DFT results

Ca4Cu2S5O (C2/m) | r2SCAN | volume: 19.4 Å³ per atom
GaPd2Ca2 (010) surface (C2/c), slab thickness = 8.5 Å | PBEsol | work function: 3.30 eV